Simulation summary

Q: What does r²SCAN give for InHf3N5 [P-1, #2]?
A: The cell volume per atom is 13 Å³ per atom.

Q: What does r²SCAN+U+rVV10 give for Cu2CoSbO5 [C2/m, #12]?
A: The cell volume per atom is 12 Å³ per atom.